PBEsol + dilute-defect thermodynamics with r2SCAN vibrations run on Al4Ca (I4/mmm), Al on Ca's site (remark: not checked against measurements) finished: log10 of the equilibrium defect concentration per lattice site at 400 °C in the stoichiometric crystal = -4.9, log10 of the equilibrium defect concentration per lattice site at 400 °C with 0.2 at.% excess Al = -2.7, log10 of the equilibrium defect concentration per lattice site at 400 °C with 0.2 at.% excess Ca = -15.7